DFT results

Calculations on the removal of one surface atom as GeCl2(g) on partially Cl-substituted Ge(100)-(2×1) with one OH and one H per dimer and all OH on the same side of the row, 3.1 OH nm⁻² exchanged for Cl (1.28 nm² cell) with rev-vdW-DF2//r2SCAN+rVV10 (remark: not checked against measurements; an upper bound; its electronic state is in doubt) yield a removal energy (at the easiest site found, with any ligands taken from the surface) of 3.62 eV. With r2SCAN+rVV10, we obtain for the removal of one surface atom as H2O(g) on tetragonal SrTiO3(001) with a TiO2 top layer, initially bare, after 2.5 HBr per nm² are adsorbed (1.21 nm² cell) (remark: not checked against measurements; a rebuilt layer, which a real surface needn't reach; an upper bound) a removal energy (at the easiest site found, with any ligands taken from the surface) of 1.71 eV. Calculations on the removal of one surface atom as TiO2(g) on rearranged form of bare C54-TiSi2(001), after adsorbing 7.7 O per nm² (1.57 nm² cell) with r2SCAN+rVV10 (remark: not checked against measurements; a rebuilt layer, which a real surface needn't reach; an upper bound) yield a removal energy (at the easiest site found, with any ligands taken from the surface) of 7.36 eV. With HSE06//r2SCAN+rVV10, we obtain for the removal of one surface atom as NH3(g) on GaN(0001), with OH on three in four of the top Ga atoms and H2O on the rest, after adsorbing 7.6 HF per nm² (1.05 nm² cell) (remark: not checked against measurements; a rebuilt layer, which a real surface needn't reach; an upper bound; the polar slab has an unscreened field; the starting surface has a lower form) a removal energy (at the easiest site found, with any ligands taken from the surface) of 1.49 eV. Calculations on the removal of one surface atom as H2O(g) on α-quartz SiO2(10-10) with 7.6 vicinal silanols per nm², after adsorbing 6.1 HF per nm² (1.31 nm² cell) with r2SCAN+rVV10 (remark: not checked against measurements; an upper bound) yield a removal energy (at the easiest site found, with any ligands taken from the surface) of 0.76 eV. Calculations on the removal of one surface atom as AlI3(g) on bare Al(100) following iodine adsorption, 12.6 × 10¹⁴ cm⁻² I added (1.27 nm² cell) with rev-vdW-DF2//r2SCAN+rVV10 (remark: not checked against measurements; a lower structure may exist; a rebuilt layer, which a real surface needn't reach; an upper bound) yield a removal energy (at the easiest site found, with any ligands taken from the surface) of 0.48 eV. Calculations on the removal of one surface atom as SiF4(g) on initially adsorbate-free p(2×2) buckled-dimer Si0.5Ge0.5(100), bearing 13.1 adsorbed F atoms per nm² (1.23 nm² cell) with RPBE//r2SCAN+rVV10 (remark: not checked against measurements; a rebuilt layer, which a real surface needn't reach; an upper bound; one random arrangement of the alloy) yield a removal energy (at the easiest site found, with any ligands taken from the surface) of 1.17 eV. With r2SCAN+rVV10, we obtain for the removal of one surface atom as SiBr4(g) on Br-substituted β-Si3N4(0001) (rearranged, initially clean, 2.7 N replaced per nm², 3 Br per replaced N) (1.50 nm² cell) (remark: not checked against measurements; a rebuilt layer, which a real surface needn't reach; an upper bound) a removal energy (at the easiest site found, with any ligands taken from the surface) of 2.59 eV. With HSE06//r2SCAN+rVV10, we obtain for the removal of one surface atom as NH3(g) on AlN(0001), with NH2 on three in four of the top Al atoms and NH3 on the rest, after adsorbing 1.0 HCl per nm² (1.00 nm² cell) (remark: not checked against measurements; a rebuilt layer, which a real surface needn't reach; an upper bound; the polar slab has an unscreened field) a removal energy (at the easiest site found, with any ligands taken from the surface) of 1.59 eV. Calculations on the removal of one surface atom as Mo(g) on bare Mo(211) following bromine adsorption, 6.2 × 10¹⁴ cm⁻² Br added (0.97 nm² cell) with RPBE//r2SCAN+rVV10 (remark: not checked against measurements; an upper bound; r2SCAN+rVV10's magnetism here may be an artefact) yield a removal energy (at the easiest site found, with any ligands taken from the surface) of 6.31 eV. Calculations on the removal of one surface atom as AgO(g) on bare Ag(100) following oxygen adsorption, 12.0 × 10¹⁴ cm⁻² O added (1.33 nm² cell) with RPBE//r2SCAN+rVV10 (remark: not checked against measurements; a rebuilt layer, which a real surface needn't reach; an upper bound) yield a removal energy (at the easiest site found, with any ligands taken from the surface) of 2.73 eV. With r2SCAN+rVV10, we obtain for the removal of one surface atom as SiI2(g) on initially unpassivated silicon (111), 2×2 adatom model with rest atoms, after adsorbing 10.4 iodine atoms per nm² (1.53 nm² cell) (remark: not checked against measurements; a rebuilt layer, which a real surface needn't reach; an upper bound) a removal energy (at the easiest site found, with any ligands taken from the surface) of 2.45 eV. With RPBE//r2SCAN+rVV10, we obtain for the removal of one surface atom as CCl4(g) on 4H-SiC(000-1), with one H on each top C atom, after adsorbing 6.1 HCl per nm² (0.98 nm² cell) (remark: not checked against measurements; a rebuilt layer, which a real surface needn't reach; an upper bound; on the hexagonally stacked one of this polytype's two terraces) a removal energy (at the easiest site found, with any ligands taken from the surface) of 8.25 eV. With rev-vdW-DF2//r2SCAN+rVV10, we obtain for the removal of one surface atom as LaCl3(g) on rearranged hydroxylated (OH-terminated) hexagonal La2O3(0001) surface at an adsorbed HCl coverage of 3.3 nm⁻² (1.20 nm² cell) (remark: not checked against measurements; a rebuilt layer, which a real surface needn't reach; an upper bound) a removal energy (at the easiest site found, with any ligands taken from the surface) of 5.96 eV. With rev-vdW-DF2//r2SCAN+rVV10, we obtain for the removal of one surface atom as H2O(g) on structurally rearranged, initially clean (001) face of monoclinic ZrO2 that has adsorbed 2.8 HF molecules per square nanometer (1.07 nm² cell) (remark: not checked against measurements; a rebuilt layer, which a real surface needn't reach; an upper bound) a removal energy (at the easiest site found, with any ligands taken from the surface) of 1.82 eV. Calculations on the removal of one surface atom as H2O(g) on rearranged form of amorphous Al2O3 with OH, after adsorbing 1.8 HF per nm² (1.11 nm² cell) with r2SCAN+rVV10 (remark: not checked against measurements; a rebuilt layer, which a real surface needn't reach; an upper bound; one patch of a glass that a learned potential made) yield a removal energy (at the easiest site found, with any ligands taken from the surface) of 1.20 eV.